Computed values

[Ce(C6H12NO4)(H2O)4]²⁺ in aqueous solution, distorted dodecahedral, doublet, ligand bound by 2 alcohol OH, 1 amine N and 1 carboxyl O, protonated at coordinated alcohol O ×2; ligand, in any protonation state: bicinate
functional: ωB97M-V/SMD//B3LYP-D4 with no outer waters
energy of the highest occupied molecular orbital: -9.048 eV
lowest unoccupied MO energy (orbital may be spatially diffuse): 0.334 eV
continuum solvation free energy ΔG_solv: -1017.6 kJ mol⁻¹
dipole moment (origin at the center of mass): 23.78 D

[Al(C3H2O4)3]³⁻ in aqueous solution, octahedral, singlet, ligand bound by 6 carboxyl O; ligand, in any protonation state: malonate
functional: ωB97M-V/SMD//B3LYP-D4 with no outer waters
energy of the highest occupied molecular orbital: -9.741 eV
lowest unoccupied MO energy (orbital may be spatially diffuse): 0.860 eV
continuum solvation free energy ΔG_solv: -1407.0 kJ mol⁻¹
dipole moment (origin at the center of mass): 4.43 D